Calculated properties

With DD-r²SCANH, we obtain for Ba3 F3 N1 (P2₁/m, #11) a calculated widest gap near the Fermi level of 3.372 eV and a calculated gap between filled and empty levels of 3.372 eV.
With HSE06+D3(BJ), we obtain for a two-dimensional (2D) nanosheet of Mo1 S3 Se1 W1 (C2/m, #12) (number of layers: 1) (remark: doubtful) an electron affinity of 3.75 eV.
Calculations on Cu13 Pd2 (P-1, #2) with r²SCAN yield a lattice constant a of 5.696 Å, a lattice constant b of 5.790 Å and a lattice constant c of 6.283 Å.
Calculations on Ir8 W1 (I4/mmm, #139) with PET-MAD-S 1.6 (machine-learned potential) (remark: without LO-TO splitting) yield a highest zone-center phonon frequency of 187 cm-1.
Calculations on a neutral vacancy on the Zn sublattice in Ca2 Cu3 Zn1 (Fmmm, #69) (supercell of 36 atoms) with r²SCAN yield a mean outward shift of the defect site's first shell of neighbours of 0.067 Å and a largest shift of a host atom of 0.069 Å.
With r²SCAN+SOC, we obtain for a neutral P antisite on the Sb site in In3 P1 Sb2 (P-3m1, #164) (supercell of 24 atoms) a density of states within about 0.4 eV of the Fermi level of 0.423 states/eV per atom.
Calculations on Cu1 Sb1 Te1 (Pnma, #62) with r²SCAN yield a lowest optical phonon at the zone centre (negative if imaginary) of 31.61 cm⁻¹.
With r²SCAN, we obtain for a substitutional Ti impurity at the W site in tungsten diboride (R-3m, #166) (25% Ti doping) a lattice constant a of 3.004 Å, a lattice constant c of 21.05 Å, a mean distance from the doped site to its 10 nearest neighbours of 2.350 Å and a change in volume per atom of 0.128 %.
With r²SCAN+D3(BJ), we obtain for a two-dimensional (2D) nanosheet of I2 S2 Ti1 (P-1, #2) (2L) an ionization energy of 6.08 eV.
With PET-OMAD-S (machine-learned potential), we obtain for Ba1 Pt1 Zn3 (I4mm, #107) a bulk modulus of 61 GPa.
Calculations on ScAgZn2 (F-43m) with r²SCAN+SOC yield a density of states within about 0.2 eV of the Fermi level of 0.387 states/eV per atom and a mean Fermi velocity of 6.135 10⁵ m/s.
Calculations on Zn substituting for Al (next to 6 Al, 1 Pt and 7 Rh) in Rh5PtAl6 (C2/m) (1 in 18) with GGA-PBEsol yield a density of states within about 0.4 eV of the Fermi level of 0.330 states/eV per atom.
Calculations on the (100) surface of RbAgO2 (Cmcm) (11.6 Å film) with HISS yield a calculated band gap of 3.04 eV.
Calculations on a neutral vacancy on the Ta sublattice (site 4 of 4) in C8 Hf3 Nb1 Ta4 (Cm, #8) (supercell of 48 atoms) with HISS yield a density of states within about 0.4 eV of the Fermi level of 0.205 states/eV per atom.
Calculations on the (10-11) surface of Li2UN2 (P-3m1) (10.5 Å film) with GGA-PBEsol yield a work function of 2.67 eV.
Calculations on Bi1 Cs2 La1 Se4 (P2/m, #10) with LAK yield a mean electron effective mass of 0.38 m_e.
Calculations on the (100) surface of Ni4Au3 (I4/mmm) (5.5 Å film) with HSE (remark: doubtful: the cells may be in different spin or electronic states, so their differences needn't come from the stated change) yield a net magnetic moment of 0.55 μB/atom.
Calculations on the (110) surface plane of Ag1 Co1 Zr4 (P4/mmm, #123) (d_slab = 6.8 Å) with GGA-PBEsol yield a mean distance to the nearest neighbour of 2.758 Å, a distance between the film's outermost nuclei of 4.451 Å and a shortest distance between two atoms of 2.555 Å.
With r²SCAN, we obtain for a substitutional F impurity at the O site (site 2 of 2) in Al1 Cr1 In2 O6 (R3, #146) (16.7% F doping) a net spin moment of the cell of 3.985 μB and a largest spin moment on one atom of 3.196 μB.
With MS-PBEl, we obtain for Cs2TcBr4I2 (I4/mmm) a calculated band gap of 0.00 eV.
Calculations on the (11-20) surface plane of iridium trifluoride (R-3c, #167) (d_slab = 7.4 Å) with r²SCAN yield an electron affinity of 6.50 eV.
With GGA-PBEsol, we obtain for a substitutional Bi impurity at the Cu site in copper aluminate spinel (1 of 4 replaced) a density of states within about 0.4 eV of the Fermi level of 0.419 states/eV per atom, a spin polarisation near the Fermi level of -62.07 %, a net spin moment of the cell of 2 μB and a largest spin moment on one atom of 0.546 μB.
With r²SCAN+SOC, we obtain for a substitutional Sb impurity at the P site in Ca1 Fe1 Ir1 P2 (I-4m2, #119) (1 of 10 replaced) a density of states within about 0.4 eV of the Fermi level of 0.409 states/eV per atom.
Calculations on the (100) surface of Rb2PdP2 (Cmcm) (9.7 Å film) with r²SCAN yield a surface energy of 0.43 J/m2.